{"formula": "CsPd3PbSe2", "sg": "R-3m", "xc": "DFT-r2SCAN", "√⟨v_F²⟩ [10⁵ m/s]": 3.17, "intermediate-to-minimum plasma frequency ratio": 5.0}
{"formula": "Ti5SiSb2", "sg": "I4/mcm", "xc": "DFT-r2SCAN", "√⟨v_F²⟩ [10⁵ m/s]": 2.24}
{"formula": "merenskyite (PdTe2)", "xc": "DFT-r2SCAN", "√⟨v_F²⟩ [10⁵ m/s]": 7.94, "average in-plane plasma frequency (r2SCAN) [eV]": 5.89}
{"formula": "Ni11P5", "sg": "P1", "xc": "DFT-r2SCAN", "√⟨v_F²⟩ [10⁵ m/s]": 2.35}
{"formula": "Zr3Mo3GeP2", "sg": "P-62m", "xc": "DFT-r2SCAN", "√⟨v_F²⟩ [10⁵ m/s]": 2.45, "plasma energy ratio max(ħω_p)/min(ħω_p)": 1.66}
{"formula": "TiNb2O3", "sg": "P4/mmm", "xc": "DFT-r2SCAN", "√⟨v_F²⟩ [10⁵ m/s]": 5.29}
{"formula": "Sr2Pd3P3", "sg": "Immm", "xc": "DFT-r2SCAN", "√⟨v_F²⟩ [10⁵ m/s]": 5.24}
{"formula": "Ba5Sn3", "sg": "I4/mcm", "xc": "DFT-r2SCAN", "√⟨v_F²⟩ [10⁵ m/s]": 2.33, "intermediate-to-minimum plasma frequency ratio": 1.7}
{"formula": "Ca3Ni2Ge3", "sg": "Cmcm", "xc": "DFT-r2SCAN", "√⟨v_F²⟩ [10⁵ m/s]": 3.63}
{"formula": "TaNb4Te4", "sg": "I4/m", "xc": "DFT-r2SCAN", "√⟨v_F²⟩ [10⁵ m/s]": 2.42}
{"formula": "Na6SnSb", "sg": "P-6m2", "xc": "DFT-r2SCAN", "√⟨v_F²⟩ [10⁵ m/s]": 3.84, "intermediate-to-minimum plasma frequency ratio": 6.0}
{"formula": "CsPt3TlPb3", "sg": "R-3m", "xc": "DFT-r2SCAN", "√⟨v_F²⟩ [10⁵ m/s]": 3.86, "intermediate-to-minimum plasma frequency ratio": 3.0}